DFT results

SrTiO$_3$(001) (tetragonal phase, TiO$_2$ termination, no adsorbates), etch step *TiF3 + HF(g) → *TiF3-F + H (on 1 O), where F is shared with Ti, Sr and Sr (HF splitting its H-F bond; once the site has reacted with 3 HF), periodic surface cell, 1.21 nm² in area by HSE06-D3(BJ)//r2SCAN+rVV10 (remark: not checked against measurements; the product isn't quite the equation's) -> reverse barrier (from an intermediate) 1.09 eV
a Si dangling bond (backed by three C) near the interface of SiO2 on the polar faces of 4H-SiC (model 3), 0.6 Å into the 4H-SiC from interface 1, the Si face, (0001), of 4H-SiC against SiO2, total charge 0, reaction: Si• + HCl → Si-Cl + H by r2SCAN + transition-state theory with a kT/h prefactor (remark: one path at one site in one model; the released atom ends up bonded, not free; not checked against measurements) -> log10 of the zero-point-corrected forward rate per second (at 125 °C) 6.3, log10 of the zero-point-corrected forward rate per second (at 400 °C) 9.2, log10 of the zero-point-corrected reverse rate per second (at 125 °C) -23.3, log10 of the zero-point-corrected reverse rate per second (at 400 °C) -8.3
baddeleyite-type HfO$_2$, H at an interstitial site neighboring Sc replacing Hf, charge +1, spin 1/2, about C1 symmetry, nucleus: Hf with 7 O at 2.02 to 2.26 Å, 2.15 Å from the atom with the most spin by HSE06 (remark: the isotropic part lacks core polarization) -> principal ¹⁷⁷Hf hyperfine value (smallest in size) -18.2 MHz, principal ¹⁷⁷Hf hyperfine value (middle in size) -19.3 MHz, principal ¹⁷⁷Hf hyperfine value (largest in size) -21.0 MHz
Hf(HCl)(NH$_2$)Cl(a) → Hf(NH$_2$)Cl(a) + HCl(a), HfN(100), Hf/N termination by rev-vdW-DF2 (remark: this method missed its lab check; freeing the products takes more than this barrier; a reactant or product has no intact minimum; further bonds break past the saddle) -> activation barrier from the adsorbed reactant 0.15 eV
monoclinic ZrO$_2$, Ta replacing Zr neighboring Cl replacing O, charge -1, spin 1/2, on the O site with 3 Zr at a mean 2.09 Å, about C1 symmetry, nucleus: O with 3 Zr at 2.04 to 2.15 Å, 3.44 Å from the atom with the most spin by PBEsol on HSE06 geometries (remark: this charge is never the stable one; the sign means little, as η is near 1) -> quadrupole coupling eQVzz/h of ¹⁷O -0.41 MHz
low-cristobalite SiO$_2$(101) (single-silanol coverage: 4.9 nm⁻²), band of the bend of OH bonded to Mg and Si (one mode per cell) at the reacting site after the step O-SiMe3* + MgCp2 → O-Mg(C5H5)* + Si(C5H5)Me3 (earlier: SiMe3(NMe2) binds at O-H and loses NMe2 as HNMe2), computational cell 1.6 nm² in area by r2SCAN+rVV10 (remark: the product may have lower forms) -> share of the named motion in the band 76 %
entrance-channel complex of the gas-phase WBr5 + Al(CH3)3 → W(CH3)Br4 + Al(CH3)2Br exchange reaction, S = 1/2 by ωB97X-D3(BJ) -> Al-Br distance (bond that the reaction forms) 2.71 Å, Al-Br Mayer bond order (bond that the reaction forms) 0.28
solid Hf(C8H13O3)2(OiPr)2 (C8H13O3 has SMILES CC([O-])=CC(=O)OC(C)(C)C), 2 formula units per primitive cell of the C2/c molecular crystal by PBE0-D4//rev-vdW-DF2 (remark: the same calculation in rev-vdW-DF2 missed its lab check on differences between like compounds; melting and decomposition are ignored; this method overstates metal-organics' vapor pressures, on average over tenfold) -> log10 of the vapor pressure in Pa (25 °C) -0.9
a bilayer of boron phosphide on MoSSe (S-Mo-Se from the bottom) in AbA Cb stacking, sites lettered from the bottom, anions in capitals, strained to a common lattice by rev-vdW-DF2 (remark: not checked against measurements) -> valence band maximum relative to the vacuum above -5.141 eV, conduction band minimum relative to the vacuum above -4.441 eV
clean (110) surface of InAs, reaction Mg (adatom) + In (top layer) → Mg (top layer) + In (adatom) (incorporation of an adatom), slab model with a 1.57 nm² lateral cell by ωB97M-V//r2SCAN+rVV10 (remark: not checked against measurements; includes a rearrangement of the surface) -> incorporation energy (negative if favourable) -0.80 eV
clean β-Si$_3$N$_4$(0001) surface, N atom (in C6H18N3Si; bonded to 2 C and Si, and to Si of the surface; N-C 1.49 Å, N-Si 2.09 Å, N-surface Si 1.80 Å) of reacted SiH(NMe2)3 (split into C6H18N3Si (on N and Si) and H (on N)), areal coverage of 0.67 per square nanometer by r2SCAN ΔSCF on r2SCAN+rVV10 geometries (remark: its lab check passed, but had no case like this; the surface is metastable, as it has a lower form; other products may be lower) -> core-level N 1s binding energy (from the vacuum level of the adsorbate-free surface, calibrated to one measured line) 404.95 eV, core-level N 1s binding-energy shift (relative to the substrate's own line) 2.31 eV, initial-state part of the N 1s shift (relative to the substrate's own line) 2.06 eV, final-state (screening) part of the N 1s shift (relative to the substrate's own line) 0.25 eV
4H-SiC (P6$_3$mc), Ti replacing Si neighboring P replacing C, lowest formation energy configuration for each q by HSE06 (remark: not checked against measurements) -> relaxation volume (charge 0) 16.6 Å³, slope of the formation energy with tensile biaxial strain in the (001) plane (charge 0) -562 meV/%, slope of the formation energy with tensile strain under uniaxial stress along [100] (charge 0, minimum over orientations) -228 meV/%, slope of the formation energy with tensile strain under uniaxial stress along [100] (charge 0, maximum over orientations) -211 meV/%